Calculated properties

a-Sc0.8Ta0.2O1.24N0.31/Si3Ge gate stack
functional: r2SCAN
remark: a learned potential made the glass; this method failed its lab check
insulator density: 4.835 g/cm³
insulator's optical permittivity: 4.697

tetragonal HfSiTe in P4/nmm, tetragonal
functional: r2SCAN with spin–orbit coupling
remark: The undoped crystal's own electrons and holes change the coefficient by 10 μV/K or more up to 10²¹ per cm³ at 300 K, up to 10²¹ at 600 K and up to 10²¹ at 900 K, and the second set's often at heavier doping and lower temperature too. Those values, of which some even have their sign reversed, hang on the overlap, and on giving electrons and holes the same relaxation time. r2SCAN can close a real gap. HSE06 gives these bands no gap
undoped Seebeck coefficient with scattering by density of states (300 K): 4 μV/K
undoped Seebeck coefficient with scattering by density of states (600 K): 6 μV/K
undoped Seebeck coefficient with scattering by density of states (900 K): 9 μV/K

monoclinic NpSbTe4 in C2/m, monoclinic
functional: r2SCAN+rVV10
exfoliation energy: 18.5 meV/Å²
exfoliation energy: 97 meV/atom
layer work function: 5.59 eV
layer thickness between outermost nuclei: 3.54 Å

tetragonal SrIrPdGaSn in P4/nmm, tetragonal, iridium-193 Mössbauer spectra
functional: r2SCAN
quadrupole splitting (Ir): -1.26 mm/s
field gradient Vzz (Ir): -8.18 ×10²¹ V/m²
field gradient's asymmetry (Ir): 0.00

tetragonal ZnSnAs2 in P-4m2, tetragonal
functional: r2SCAN+rVV10
rms displacement at 298 K (Zn, c): 0.119 Å
rms displacement at 298 K (Zn, perpendicular to c): 0.116 Å
rms displacement at 298 K (Sn, c): 0.107 Å
rms displacement at 298 K (Sn, perpendicular to c): 0.097 Å
rms displacement at 298 K (As, c): 0.103 Å
rms displacement at 298 K (As, perpendicular to c): 0.100 Å

Li2PdO2 in Immm, #71, Tm substituting for Pd, optimal growth conditions for forming the defect
functional: r2SCAN with HSE06 band edges
remark: further charges may be stable
formation energy with Fermi level at valence band top (charge +1): 0.47 eV

tetragonal CuMgZn2S4 in I-42m, tetragonal
functional: HSE06
sizes of the largest moments within atomic spheres (Cu): 0.58 μB

TbIrGe2 in Immm, 193Ir Mössbauer spectrum
functional: r2SCAN
quadrupole splitting (Ir): -2.61 mm/s
field gradient Vzz (Ir): -15.5 ×10²¹ V/m²
field gradient's asymmetry (Ir): 0.76

tetragonal UFe5Si3 in P4/mmm, tetragonal
functional: r2SCAN
sizes of spin moments (with spin-orbit coupling, U): 2.13 μB
net spin moment (with spin-orbit coupling): 8.31 μB per formula unit

monoclinic GdMoO4Cl in C2/m, monoclinic
functional: r2SCAN
rms displacement along one axis at 298 K (Gd): 0.086 Å
rms displacement along one axis at 298 K (Mo): 0.086 Å
rms displacement along one axis at 298 K (O): 0.125 Å
rms displacement along one axis at 298 K (Cl): 0.141 Å

I4/mmm SrGa4(112) on Pnnm PtGe2(101)
functional: r2SCAN+rVV10
remark: the work of separation and contact potential missed their lab checks
contact potential: -0.72 eV

FeSe2 (010) (Pnnm) covered by Ba2HfS4 (001) (I4/mmm)
functional: r2SCAN+rVV10 with HSE06 band edges
valence offset (film less substrate): -0.36 eV
conduction offset (film less substrate): -0.29 eV

orthorhombic Ba2AuAl3 in Fmmm, orthorhombic
functional: r2SCAN
field gradient Vzz (Au): 35.0 ×10²¹ V/m²
field gradient's asymmetry (Au): 0.05
quadrupole coupling size (Au): 463 MHz
highest NQR line (Au): 232 MHz

Cu3Au (110) (Pm-3m) on an InGaSb2 (100) (P-4m2) [zincblende (110)] substrate
functional: r2SCAN+rVV10 with HSE06 band edges
remark: this method failed a lab check: a barrier's change between two metals on one substrate
electron barrier: -0.13 eV
hole barrier: 0.22 eV

wurtzite CdSe, Se-site O (OSe), in the growth environment that most promotes this defect
functional: r2SCAN+rVV10 with HSE06 band edges
formation energy with Fermi level at valence band top (charge 0): 0.79 eV

SrIrGa3 in Cmcm
functional: r2SCAN
quadrupole coupling size (Ir): 184 MHz
highest NQR line (Ir): 101 MHz